HSE run on Nb8Ge (space group Fmmm), neutral Nb vacancy (next to 2 Ge and 12 Nb), 36-atom cell, Ge-rich (remark: doubtful: it includes the strain energy of another functional's geometry) finished: formation energy = 2.26 eV